crystal; space group; functional; remark; energy of formation [eV/atom]
SiCO4; Cmmm; optB88-vdW; doubtful: it includes the strain energy of another functional's geometry; -1.09
Hf3MoN2; Cc; DFT-PBE; -; -1.06